DFT results

formula, system, method, remark, ¹⁷O QCC (C_Q) [MHz], quadrupole asymmetry parameter η
"amorphous multicomponent oxide with In, Ga and Zn cations in a mole ratio of 2:1:1", "O atom (bonded to 1 In, 1 Ga and 1 Zn at 1.79 to 2.05 Å), pristine, quenched model 2", r2SCAN meta-GGA, such values missed their lab check; a learned potential made the glass, 5.42, 0.74